Calculated properties

Task: estimate the HSE06 hybrid DFT result for Ca$_{i}$ diffusion in zincblende BN (+2 charge state) (remark: In r2SCAN a form with the displaced host atom further from the guest, or the host further rearranged, lies up to 0.3 eV below the lowest compact form; this method missed its lab check).
Answer: migration energy E$_{m}$ for 3D transport 2.26 eV

Task: estimate the RPA+ on r2SCAN's orbitals result for vacancy-mediated Mg diffusion on the Al sublattice in corundum Al$_{2}$O$_{3}$ (-4 charge state) (remark: 1 of the search's elastic bands or relaxations gave no result, which could hide a lower path; The guest and the vacancy have formal charges of one sign, so they may repel, and be kept together only by the definition; this method missed its lab check).
Answer: migration energy within the (0 0 1) plane 2.62 eV